First-principles data

r2SCAN predicts that V_O near the a-SiO2/a-InGaZnO4 interface (5.6 Å into the amorphous SiO2 from interface 1) (remark: one site in one model; one charge is only metastable; includes a wider rearrangement of the stack; an unsure charge correction; the same calculation in HSE06 missed its lab check) has a Fermi level above the amorphous InGaZnO4 VBM at which charge states +2 and +1 have equal formation energy of 3.62 eV and a Fermi level above the amorphous InGaZnO4 VBM at which charge states +2 and 0 have equal formation energy of 3.23 eV.